Simulation summary

K2WTcO6 (P4/mmm)
functional: r²SCAN
largest atomic moment: 1.28 μB
magnetisation: 0.00 T
lead of parallel spins over the best other order: -340.3 meV per magnetic atom

K2CuMnCl6 (Pbam)
functional: r2SCAN+rVV10
energy of formation: -1.7 eV per atom

rhombohedral Bi2Se3 (No. 166)
functional: rev-vdW-DF2
net moment: 0.0 μB per atom

tetragonal BeFe2SCl4 (No. 141)
functional: r2SCAN+U
density: 2.79 g/cm³
energy above competing phases: 146 meV/atom

wulfenite (PbMoO4) (I41/a)
functional: r2SCANh
calculated least direct gap: 3.87 eV
density: 6.82 g/cm³
energy above competing phases: -86 meV/atom
lab value: density = 6.95 g/cm³ (tetragonal 4/m, single crystal)

AgBr (F-43m)
functional: r2SCAN+rVV10
density: 5.25 g/cm³
cohesive energy: 2.68 eV/atom
lab value: AgBr (Fm-3m): density = 6.477 g/cm³, cohesive energy = 2.55 eV per atom

cubic RbRhF3 (No. 221)
functional: r²SCAN
largest atomic moment: 0.81 μB
magnetisation: 0.15 T
size of the spin polarisation at Fermi level: 100 %

KAuS (Cmcm)
functional: HSEsol
energy of formation: -0.8 eV per atom

monoclinic Mn5O8(OH)2 (No. 8)
functional: r2SCAN+U
bulk modulus: 165 GPa

rhombohedral Rb2Sn2O3 (No. 166)
functional: r2SCAN+rVV10
net moment: 0.0 μB per atom

orthorhombic BaFeO2 (No. 42)
functional: r2SCAN+U
energy of formation: -2.2 eV per atom

double perovskite Cs2AgInF6
functional: r²SCAN
electronic permittivity by r2SCAN: 2.51